First-principles data

We ran r2SCAN on a (10-12)-oriented hexagonal InTi3N2 surface (P63/mmc) and found that its work function φ is 3.4 eV. When triclinic Li3AuNb8O22 (P1) is calculated with r²SCANh, the magnetization M is 0.0 μ_B/atom. We ran r²SCAN+U on a (001)-oriented surface of orthorhombic MnTeO3 (manganese tellurite) (Pnma) and found that its specific surface energy is 0.3 J/m^2. When orthorhombic NaSn3P3 (Pmc21) is calculated with r2SCAN, the mean atomic volume is 27 Å³/atom. We ran G0W0 with spin-orbit coupling on monoclinic Zn2Ge2As3P (C2) and found that its calculated E_gap is 1.3 eV. When the (101) surface of AgMoO2(AsO4) (Pnma) is calculated with r2SCAN (remark: perhaps lowered by a distortion), the specific surface energy is 0.4 J/m^2. When orthorhombic PrMgRh (Pnma) is calculated with r2SCAN, the formation energy from the elements is -0.6 eV per atom. When Pd4Ge (Cmmm) is calculated with r2SCAN, the calculated E_gap is 0.0 eV. We ran r²SCAN+rVV10 on trigonal CaRe2O8 (calcium perrhenate) (P-3m1) and found that its elastic shear modulus is 18 GPa and its Young's modulus is 44 GPa. We ran the study of doping limits (r²SCAN+rVV10, against HSE06's band edges) on orthorhombic TlCa2Cl5 (Cmcm) and found that its EC − EF at the n-type doping limit is 1.77 eV and its VBM-referenced Fermi energy at the hole-doping limit is 0.82 eV. We ran a hydrogen-like model (on r²SCAN+rVV10's band mass) on a Pb substitutional on Sc (Pb_Sc) in monoclinic Sc2GeTe4 (C2/m) (remark: a hydrogen-like estimate) and found that its acceptor transition level relative to the valence band maximum is 0.00 eV and its ionisation energy of the defect's deepest level with respect to the closer band edge is 0.00 eV. We ran HSE06 on rhombohedral PmAg3Te3 (R-3) (remark: 4f levels left out) and found that its calculated minimum direct band gap is 1.79 eV and its calculated energy gap including spin-orbit interaction is 1.44 eV. When a (20-21)-oriented hexagonal AcIr3Ga2 surface (P6/mmm) is calculated with r2SCAN, the work function φ is 4.0 eV. We ran PBEsol on Al4SbAs3 (P-43m) and found that its formation energy from the elements is -0.3 eV per atom. We ran PBEsol on tetragonal Pm4HgSe3 (I4/mmm) (face: (0 0 1)) and found that its average surface energy γ_avg of the Wulff particle is 0.69 J/m^2, its flatness of the Wulff construction is 1, its degree of elongation of the equilibrium particle shape is 1.02, its formation energy of a 5 nm nanoparticle is -1.394 eV per atom and its A({001})/A_total from the Wulff construction is 32.8 %. We ran HSE06, as a correction to r²SCAN+rVV10 on a (0001)-oriented rhombohedral Sc6IrO12 surface (R-3) and found that its HSE06 ionisation potential (IP) is 7.45 eV and its electron affinity χ of the lowest-energy surface calculated with HSE06 is 5.34 eV.